Simulation summary

PBEsol on HSE06 geometries gives the Be_C-N_C associate in cubic C (Fd-3m, #227) (charge +1, spin 1, about C3v symmetry, nucleus: C with 4 C at 1.53 to 1.55 Å, 2.42 Å from the atom with the most spin, mean of 3 alike) an isotropic ¹³C hyperfine coupling a of 4.17 MHz, an axial ¹³C hyperfine coupling b (A∥ = a + 2b) of 1.87 MHz and a net spin on the atom (in its Voronoi cell) of 0.027 electrons.
HSE06 predicts that the As_Si-Si_C associate in 4H-SiC (4H polytype, charge 0, spin 1/2, on the hexagonal site of C and the quasi-cubic site of Si, about Cs symmetry, nucleus: C with 4 Si at 1.89 Å, 3.56 Å from the atom with the most spin, mean of 2 alike) (remark: this charge is never the stable one) has an isotropic ¹³C hyperfine coupling a of 26.6 MHz, an axial ¹³C hyperfine coupling b (A∥ = a + 2b) of 0.21 MHz, a net spin on the atom (in its Voronoi cell) of 0.006 electrons, a net s spin on the atom (in its PAW sphere) of 0.004 electrons and a net p spin on the atom (in its PAW sphere) of 0.001 electrons.